{"compound": "ordered Sr2Sb0.5As0.5", "space_group": "#63", "method": "DFT (PBEsol)", "transverse speed of sound in a polycrystal [km/s]": 2.221, "elastic Debye temperature [K]": 225.9}
{"compound": "MgZnTh2N4", "space_group": "Pmm2", "method": "hybrid DFT (HSE06)", "theoretical band gap [eV]": 1.52}
{"compound": "Nb4InC2Se", "space_group": "P-6m2", "method": "DFT (r2SCAN)", "energy of formation [eV/atom]": -0.67}
{"compound": "Ag2ZnGeSe2Te2", "space_group": "#5", "method": "DFT (LDA)", "lowest optical phonon at the zone centre (negative if imaginary) [cm⁻¹]": 37.20}
{"compound": "Sr4Sb2O", "space_group": "I4mm", "method": "DFT (r2SCAN)", "elastic constant C13 [GPa]": 25.19, "elastic constant C33 [GPa]": 54.69, "elastic constant C44 [GPa]": 27.15, "Poisson's ratio (Hill average)": 0.223, "longitudinal speed of sound in a polycrystal [km/s]": 4.105, "transverse speed of sound in a polycrystal [km/s]": 2.452}
{"compound": "MgB2GeN4", "space_group": "#121", "method": "DFT (r2SCAN)", "lattice constant a [Å]": 4.014, "lattice constant c [Å]": 8.406, "density [g/cm³]": 4.281, "mean distance to the nearest neighbour [Å]": 1.713, "shortest distance from Ge to its first shell of neighbours [Å]": 1.853, "longest distance from Ge to its first shell of neighbours [Å]": 1.853}
{"compound": "ordered Mg0.5Zn0.5S", "space_group": "#122", "system": "+2% uniaxial deformation along [110]", "method": "HISS", "theoretical smallest direct gap [eV]": 4.421, "energy relative to the unstrained cell [meV/atom]": 1.893, "uniaxial stress, positive in tension [GPa]": 1.437}
{"compound": "Sc2SnSiO7", "space_group": "#8", "method": "MACE-MPA-0 (machine-learned potential)", "shear modulus (Hill average) [GPa]": 45.60, "Young's modulus (Hill average) [GPa]": 121.1, "Poisson's ratio (Hill average)": 0.328, "longitudinal speed of sound in a polycrystal [km/s]": 6.709, "transverse speed of sound in a polycrystal [km/s]": 3.394, "elastic Debye temperature [K]": 478.1}
{"compound": "Na2InYIBr5", "space_group": "#1", "method": "DFT (PBEsol)", "volume [Å³/atom]": 33.6}
{"compound": "ordered CdS0.5Se0.5", "space_group": "#160", "system": "biaxially strained by -1.5% in the (0001) plane", "method": "hybrid DFT (HSE06)", "theoretical band gap [eV]": 1.62}
{"compound": "HfTiMnRu", "space_group": "#99", "method": "PET-OMat-S (machine-learned potential)", "shear modulus (Hill average) [GPa]": 73.31, "Young's modulus (Hill average) [GPa]": 193.2, "elastic constant C11 [GPa]": 315.7, "elastic constant C12 [GPa]": 103.8, "elastic constant C13 [GPa]": 106.8, "elastic constant C33 [GPa]": 325.4}
{"compound": "MoMn3Ge2C2", "space_group": "#156", "method": "r²SCAN+rVV10", "density of states within about 0.2 eV of the Fermi level [states/eV per atom]": 0.516, "spin polarisation near the Fermi level [%]": 5.46, "largest spin moment on one atom [μB]": 2.216}